Simulation summary

* CH3CH(CH3)NH on Si-terminated CoSi2(111): rev-vdW-DF2 net charge of the adsorbed species by Bader analysis -0.61 e, work function change upon adsorption at one adsorbate per 1.12 nm² -0.73 eV, highest harmonic wavenumber of the adsorbate 3301 cm⁻¹